Simulation summary

initially bare Si(111), with adatoms and rest atoms (2×2), after adsorbing 5.9 HCl per nm², 1.53 nm² cell
functional: r2SCAN+rVV10
remark: a rebuilt layer, which a real surface needn't reach; from a provisional projection
average back-bond ICOHP to Si before surface modification (bonds that stay intact, surface Si that receives 1 added H): -5.18 eV
ICOHP_avg,after of retained Si–Si back bonds for surface Si coordinated by 1 added H: -5.57 eV

4H-SiC(0001), with one H on each top Si atom, after adsorbing 4.1 HCl per nm², 0.98 nm² cell
functional: r2SCAN+rVV10
remark: a rebuilt layer, which a real surface needn't reach; from a provisional projection; on the hexagonally stacked one of this polytype's two terraces
pre-modification mean ICOHP of the back bonds to Si that survive, at surface C that becomes bonded to 1 added H: -7.08 eV
back-bond strength as mean ICOHP after modification, intact C–Si bonds of surface C bonded to 1 added H: -7.30 eV

β-Si3N4(0001) with 6.0 OH and 6.0 NH per nm², after adsorbing 2.7 HCl per nm², simulation cell with a 1.50 nm² cross-section parallel to the surface
functional: r2SCAN+rVV10
remark: a rebuilt layer, which a real surface needn't reach; from a provisional projection; the starting surface has a lower form
pre-modification mean ICOHP of the back bonds to Si that survive, at surface N that becomes bonded to 1 added H: -8.25 eV
back-bond strength as mean ICOHP after modification, intact N–Si bonds of surface N bonded to 1 added H: -8.70 eV